Simulation summary

amorphous indium gallium zinc oxide with an atomic ratio of In:Ga:Zn = 1:4:1, Ga atom (bonded to 5 O; 2.80 Å from the defect) at interstitial H (charge -1; as H on metal; nearest metals Ga at 1.7 Å, Zn at 1.8 Å, Ga at 2.8 Å, Ga at 3.0 Å and Ga at 3.1 Å) by HSE06 on r2SCAN geometries (remark: such values missed their lab check; a learned potential made the glass; usually not the lowest form at this charge) -> ⁷¹Ga quadrupolar coupling constant C_Q -15.1 MHz
amorphous In-Ga-O with In:Ga = 1:1, Ga atom (bonded to 4 O; 2.78 Å from the defect) at interstitial H (charge +1; as a hydroxyl; nearest metals In at 2.5 Å, In at 2.6 Å, In at 2.7 Å, Ga at 2.8 Å and Ga at 2.8 Å) by HSE06 on r2SCAN geometries (remark: such values missed their lab check; a learned potential made the glass; includes a lasting rearrangement of the glass) -> ⁷¹Ga quadrupolar coupling constant C_Q 18.3 MHz
amorphous Ga-Zn oxide (Ga:Zn = 1:5), Ga atom (bonded to 4 O; 3.12 Å from the defect) at an O vacancy (charge 0; the missing O was bonded to 1 Ga and 2 Zn; nearest metals Ga at 1.5 Å, Zn at 1.5 Å, Zn at 1.8 Å, Ga at 3.1 Å and Zn at 3.2 Å) by LAK on r2SCAN geometries (remark: such values missed their lab check; a learned potential made the glass) -> ⁷¹Ga quadrupolar coupling constant C_Q -10.7 MHz
amorphous In-Ga-O with In:Ga = 2:1, Ga atom (with a share of the trapped electrons; neighbours O at 1.93, 1.94, 2.02 and 2.04 Å; nearest metal In at 2.80 Å; 3.29 Å from the defect) at interstitial H (charge -1; as a hydroxyl; nearest metals Ga at 2.5 Å, In at 2.7 Å, In at 2.8 Å, In at 3.0 Å and In at 3.1 Å) by LAK on r2SCAN geometries (remark: such values missed their lab check; a learned potential made the glass; it may ionize in a larger cell; metals trap two of the electrons, and in HSE06 such forms are almost never as stable as charge +1; includes a lasting rearrangement of the glass; the sign means little, as η is near 1) -> ⁷¹Ga quadrupolar coupling constant C_Q -9.3 MHz, ηQ 0.97
amorphous InGaZnO4 of low density (5.53 g/cm³), Ga atom (bonded to 4 O; 3.92 Å from the defect) at two interstitial H from a split H2 (charge 0; as one H on metal and a hydroxyl; the metals nearest to either H are Zn at 1.7 Å, Zn at 1.7 Å, Zn at 2.3 Å, Ga at 2.4 Å and Ga at 2.6 Å) by r2SCAN (remark: such values missed their lab check; a learned potential made the glass) -> ⁷¹Ga quadrupolar coupling constant C_Q -14.4 MHz, ηQ 0.28
amorphous indium gallium zinc oxide with an atomic ratio of In:Ga:Zn = 1:3:6, Ga atom (bonded to 4 O at 1.83 to 1.87 Å), defect-free, quenched sample 8 by LAK on r2SCAN geometries (remark: such values missed their lab check; a learned potential made the glass) -> ⁷¹Ga quadrupolar coupling constant C_Q 14.0 MHz
amorphous indium gallium zinc oxide with an atomic ratio of In:Ga:Zn = 1:1:4, Ga atom (bonded to 4 O at 1.82 to 1.91 Å), defect-free, quenched sample 6 by LAK on r2SCAN geometries (remark: such values missed their lab check; a learned potential made the glass) -> ⁷¹Ga quadrupolar coupling constant C_Q 14.6 MHz
amorphous In-Ga-O with In:Ga = 1:2, Ga atom (bonded to 4 O; 3.66 Å from the defect) at an O vacancy (charge 0; the missing O was bonded to 2 Ga; nearest metals Ga at 1.6 Å, Ga at 1.7 Å, Ga at 2.6 Å, In at 3.3 Å and In at 3.5 Å) by r2SCAN (remark: such values missed their lab check; a learned potential made the glass; the sign means little, as η is near 1) -> ⁷¹Ga quadrupolar coupling constant C_Q -13.4 MHz, ηQ 0.99
amorphous Ga2O3, Ga atom (bonded to 4 O at 1.80 to 1.95 Å), defect-free, quenched sample 8 by r2SCAN with semicore states (remark: such values missed their lab check; a learned potential made the glass) -> ⁷¹Ga quadrupolar coupling constant C_Q 26.2 MHz
amorphous In-Ga-O with In:Ga = 1:5, Ga atom (bonded to 4 O; 3.56 Å from the defect) at an O vacancy holding one H (charge -1; as H on metal; the missing O was bonded to 1 In and 2 Ga; nearest metals Ga at 1.8 Å, In at 2.1 Å, Ga at 2.1 Å, Ga at 3.4 Å and Ga at 3.6 Å) by LAK on r2SCAN geometries (remark: such values missed their lab check; a learned potential made the glass; metals trap two of the electrons, and in HSE06 such forms are almost never as stable as charge +1) -> ⁷¹Ga quadrupolar coupling constant C_Q 18.6 MHz
amorphous In-Ga-Zn oxide (In:Ga:Zn = 1:3:2), Ga atom (bonded to 4 O; 2.53 Å from the defect) at an O vacancy (charge +2; the missing O was bonded to 1 In and 2 Ga; nearest metals Ga at 2.4 Å, In at 2.5 Å, Ga at 2.5 Å, Zn at 2.9 Å and Zn at 3.3 Å) by HSE06 on r2SCAN geometries (remark: such values missed their lab check; a learned potential made the glass) -> ⁷¹Ga quadrupolar coupling constant C_Q -31.1 MHz
amorphous Ga-Zn oxide (Ga:Zn = 2:1), Ga atom (bonded to 4 O at 1.78 to 1.90 Å) (the lower in coupling of 2 such), defect-free, quenched sample 7 by r2SCAN with semicore states (remark: such values missed their lab check; a learned potential made the glass) -> ⁷¹Ga quadrupolar coupling constant C_Q -20.1 MHz
amorphous In-Ga-Zn oxide (In:Ga:Zn = 3:1:2), Ga atom (bonded to 4 O; 2.62 Å from the defect) at an O vacancy with one H 2.1 Å away (charge -1; as H on metal; the missing O was bonded to 3 In; the metals nearest to the vacant site are In at 1.8 Å, In at 2.1 Å, In at 2.5 Å, In at 3.7 Å and In at 3.7 Å) by r2SCAN (remark: such values missed their lab check; a learned potential made the glass; the structure isn't a minimum in HSE06; it may ionize in a larger cell; metals trap two of the electrons, and in HSE06 such forms are almost never as stable as charge +1; the sign means little, as η is near 1) -> ⁷¹Ga quadrupolar coupling constant C_Q -13.8 MHz, ηQ 0.94
amorphous In-Ga-Zn oxide (In:Ga:Zn = 2:3:1), Ga atom (with a share of the trapped electrons; neighbours O at 1.88, 1.90 and 2.01 Å; nearest metal Ga at 2.64 Å; 1.57 Å from the defect) at an O vacancy (charge 0; the missing O was bonded to 1 In and 2 Ga; nearest metals Ga at 1.6 Å, Ga at 1.6 Å, In at 2.3 Å, Ga at 3.5 Å and Ga at 3.8 Å) by LAK on r2SCAN geometries (remark: such values missed their lab check; a learned potential made the glass; the sign means little, as η is near 1) -> ⁷¹Ga quadrupolar coupling constant C_Q -21.5 MHz, ηQ 0.95
amorphous Ga-Zn-O with Ga:Zn = 1:1, Ga atom (bonded to 4 O at 1.81 to 1.89 Å) (the lower in coupling of 2 such), defect-free, quenched sample 6 by r2SCAN with semicore states (remark: such values missed their lab check; a learned potential made the glass) -> ⁷¹Ga quadrupolar coupling constant C_Q -22.9 MHz
amorphous indium gallium zinc oxide with an atomic ratio of In:Ga:Zn = 2:1:3, Ga atom (bonded to 4 O; 2.75 Å from the defect) at an O vacancy holding two H (charge 0; as two H on metals; the missing O was bonded to 3 In and 1 Zn; nearest metals In at 2.0 Å, In at 2.1 Å, Zn at 2.5 Å, In at 2.6 Å and Zn at 3.2 Å) by LAK on r2SCAN geometries (remark: such values missed their lab check; a learned potential made the glass) -> ⁷¹Ga quadrupolar coupling constant C_Q 17.4 MHz
amorphous indium gallium zinc oxide with an atomic ratio of In:Ga:Zn = 3:2:1, Ga atom (bonded to 4 O; 3.19 Å from the defect) at an O vacancy (charge +2; the missing O was bonded to 1 In and 2 Ga; nearest metals In at 2.2 Å, Ga at 2.4 Å, Ga at 3.2 Å, In at 3.7 Å and Ga at 3.8 Å) by LAK on r2SCAN geometries (remark: such values missed their lab check; a learned potential made the glass) -> ⁷¹Ga quadrupolar coupling constant C_Q 21.6 MHz
amorphous Ga-Zn-O with Ga:Zn = 5:1, Ga atom (bonded to 4 O; 3.22 Å from the defect) at an O vacancy (charge 0; the missing O was bonded to 3 Ga; nearest metals Ga at 1.3 Å, Ga at 1.4 Å, Ga at 3.0 Å, Ga at 3.2 Å and Ga at 3.5 Å) by HSE06 on r2SCAN geometries (remark: such values missed their lab check; a learned potential made the glass; includes a lasting rearrangement of the glass) -> ⁷¹Ga quadrupolar coupling constant C_Q 13.5 MHz
amorphous indium gallium zinc oxide with an atomic ratio of In:Ga:Zn = 1:2:1, Ga atom (bonded to 4 O; 2.54 Å from the defect) at interstitial H (charge -1; as a hydroxyl; nearest metals Ga at 2.5 Å, Ga at 2.5 Å, Ga at 2.8 Å, In at 2.8 Å and In at 3.0 Å) by LAK on r2SCAN geometries (remark: such values missed their lab check; a learned potential made the glass; it may ionize in a larger cell; metals trap two of the electrons, and in HSE06 such forms are almost never as stable as charge +1; includes a lasting rearrangement of the glass) -> ⁷¹Ga quadrupolar coupling constant C_Q -10.1 MHz
amorphous Ga-Zn-O with Ga:Zn = 1:2, Ga atom (bonded to 5 O and 1 H; to 5 O without the defect; 1.72 Å from the defect) at interstitial H (charge -1; as H on metal; nearest metals Zn at 1.7 Å, Ga at 1.7 Å, Zn at 2.7 Å, Zn at 3.0 Å and Zn at 3.1 Å) by HSE06 on r2SCAN geometries (remark: such values missed their lab check; a learned potential made the glass; usually not the lowest form at this charge) -> ⁷¹Ga quadrupolar coupling constant C_Q 16.2 MHz
amorphous indium gallium zinc oxide with an atomic ratio of In:Ga:Zn = 1:1:2, Ga atom (bonded to 4 O at 1.85 to 1.91 Å), defect-free, quenched sample 7 by r2SCAN with semicore states (remark: such values missed their lab check; a learned potential made the glass) -> ⁷¹Ga quadrupolar coupling constant C_Q 11.9 MHz